Simulation summary

hexagonal La2O3, F_O–Sr_La complex, charge 0, on the O site with 6 La at 2.73 Å, atom: Sr with 6 O at 2.40 to 2.85 Å and 1 F at 2.80 Å, part of the defect; r²SCAN ΔSCF (remark: such values missed their lab check, which had only other elements); core-level Sr 3d binding-energy shift (relative to Sr on La's site at charge -1) 0.23 eV; initial-state part of the Sr 3d shift (relative to Sr on La's site at charge -1) 0.20 eV; final-state (screening) part of the Sr 3d shift (relative to Sr on La's site at charge -1) 0.03 eV
m-HfO2, S_O–Sr_Hf complex, charge +2, on the O site with 3 Hf at 2.04 to 2.14 Å, atom: Sr with 7 O at 2.22 to 2.82 Å and 1 S at 3.00 Å, part of the defect; HSE06 ΔSCF on r²SCAN geometries (remark: such values missed their lab check, which had only other elements); core-level Sr 3d binding-energy shift (relative to Sr on Hf's site at charge -2) 2.57 eV